Computed values

An In atom (bonded to 5 O; to 4 O without the defect; 2.67 Å from the defect) at interstitial H (charge +1; as a hydroxyl; nearest metals Zn at 2.6 Å, In at 2.6 Å, In at 2.7 Å, Ga at 3.4 Å and Ga at 3.4 Å) in amorphous InGaZnO4 generated with a cooling rate of 270 K/ps was studied in DFT-r2SCAN (remark: not checked against measurements; a learned potential made the glass; without the cell's charged background, about 0.2 eV higher per unit of positive charge; with the core hole its sign may differ), where its initial-state contribution to the In 1s binding energy shift from the average over In atoms in the defect-free film equals 0.45 eV and its initial-state In 1s core-level binding energy shift relative to the same atom in the defect-free structure equals 0.39 eV.